crystal & space group & case & functional & remark & E_form [eV/atom] \\
\hline
La2Ir3Pd4 & Fmmm & - & r2SCAN meta-GGA & - & -0.6 \\
ScIn3S6 & R32 & R32 order with 50% unlike pairs & vdW-DF-cx & doubtful: it includes the strain energy of another functional's geometry & -1.1 \\